First-principles data

Crystal  Case  Method  Remark  Result
cluster of 3 rhodium atoms on an octahedrally coordinated (1T) PtSe2 monolayer  putative global minimum, unreacted with the surface  rev-vdW-DF2  the same calculation in r2SCAN+rVV10 missed its lab check; rests on an intact structure that is metastable against reacting with the surface; the flat form isn't level  binding energy per atom against isolated adatoms (positive if bound) 0.37 eV
Pd 6-atom cluster supported on TiN(111) with a complete F layer occupying the next layer of N sites  putative global minimum, unreacted with the surface  r²SCAN+rVV10  this method missed its lab check; rests on an intact structure that is metastable against reacting with the surface; an idealized termination  binding energy per atom against isolated adatoms (positive if bound) 1.24 eV; energy to detach one atom as an isolated adatom 1.87 eV; binding energy per atom against free atoms (positive if bound) 2.34 eV; energy to split into adsorbed clusters of 4 and 2 atoms 3.55 eV; energy to split into adsorbed clusters of 3 and 3 atoms 3.76 eV
a 3-atom Pt cluster on bare TiC(100)  lowest form found, unreacted with the surface  RPBE  the same calculation in r2SCAN+rVV10 missed its lab check  binding energy per atom against isolated adatoms (positive if bound) 0.37 eV; energy to detach one atom as an isolated adatom 0.68 eV; energy per atom relative to the bulk metal 0.53 eV; binding energy per atom against free atoms (positive if bound) 4.30 eV
a 5-atom Pt cluster on monolayer MoTe2  lowest form found, unreacted with the surface  rev-vdW-DF2  the same calculation in r2SCAN+rVV10 missed its lab check  binding energy per atom against isolated adatoms (positive if bound) 0.58 eV; energy to detach one atom as an isolated adatom 0.70 eV; energy per atom relative to the bulk metal 1.81 eV; energy to split into adsorbed clusters of 3 and 2 atoms 2.06 eV
supported Au3 cluster on low-cristobalite SiO2(101) covered with OSiMe3 at 2.4 groups/nm² and OH at 2.4 groups/nm²  putative global minimum, unreacted with the surface  GGA-PBEsol  the same calculation in r2SCAN+rVV10 missed its lab check; may include a change of the surface itself; an atom lies within the surface  binding energy per atom against isolated adatoms (positive if bound) 1.40 eV; energy to detach one atom as an isolated adatom 0.91 eV; energy per atom relative to the bulk metal 1.91 eV; binding energy per atom against free atoms (positive if bound) 1.82 eV
a 2-atom Pd cluster on a free monolayer of MoS2, with one top S in 16 missing  lowest form found, unreacted with the surface  r²SCAN+rVV10  this method missed its lab check; each separated part has a vacancy of its own; the flat form isn't level  binding energy per atom against isolated adatoms (positive if bound) -0.93 eV; energy to detach one atom as an isolated adatom -1.85 eV
Re_3 cluster on 1L-MoSe2  putative global minimum, unreacted with the surface  rev-vdW-DF2  the same calculation in r2SCAN+rVV10 missed its lab check; rests on an intact structure that is metastable against reacting with the surface  binding energy per atom against isolated adatoms (positive if bound) 2.48 eV; energy to detach one atom as an isolated adatom 3.96 eV; energy per atom relative to the bulk metal 4.21 eV; binding energy per atom against free atoms (positive if bound) 3.87 eV
cluster of 2 iron atoms on the molybdenum (110) surface with half a monolayer of oxygen ordered (2×1) in threefold hollow sites  most stable structure found, including reactions with the surface  RPBE  the same calculation in r2SCAN+rVV10 missed its lab check; it reacts with the surface, and a lower structure may well be missing  binding energy per atom against isolated adatoms (positive if bound) 0.41 eV; energy per atom relative to the bulk metal 1.08 eV; binding energy per atom against free atoms (positive if bound) 3.19 eV
Ir_4 cluster on α-Al2O3(0001) hydroxylated with 15.3 bridging OH per nm²  putative global minimum, unreacted with the surface  r²SCAN+rVV10  this method missed its lab check; the intact adatom is only metastable  binding energy per atom against isolated adatoms (positive if bound) 2.65 eV; energy to detach one atom as an isolated adatom 3.96 eV
Nb_6 cluster on 1L-WS2  putative global minimum, unreacted with the surface  rev-vdW-DF2  the same calculation in r2SCAN+rVV10 missed its lab check; the intact adatom is only metastable  binding energy per atom against isolated adatoms (positive if bound) 2.72 eV; energy to detach one atom as an isolated adatom 3.75 eV
Sb2/Al(111)  putative global minimum, unreacted with the surface  GGA-PBEsol  the same calculation in r2SCAN+rVV10 missed its lab check  binding energy per atom against isolated adatoms (positive if bound) -0.13 eV; energy to detach one atom as an isolated adatom -0.25 eV; binding energy per atom against free atoms (positive if bound) 3.44 eV
a 4-atom In cluster on bare cubic TaN(100), distorted  lowest form found, unreacted with the surface  GGA-PBEsol  the same calculation in r2SCAN+rVV10 missed its lab check; a soft, vacancy-free slab, unlike the real crystal  binding energy per atom against isolated adatoms (positive if bound) 0.29 eV; energy to detach one atom as an isolated adatom 0.40 eV; binding energy per atom against free atoms (positive if bound) 2.72 eV; energy to split into adsorbed clusters of 2 and 2 atoms 0.27 eV